Within PW91, the orthorhombic CuAs₂(100) surface (Pnnm) (film thickness 4.7 Å) is found to have a work function Φ of 4.6 eV.
The (11-20) surface of NiAl (R-3m) (5.4 Å film) was studied in DFT (PBEsol), where its avg. NN distance rNN equals 2.405 Å, its film thickness t from the outermost nuclear positions equals 4.225 Å and its shortest interatomic contact equals 2.337 Å.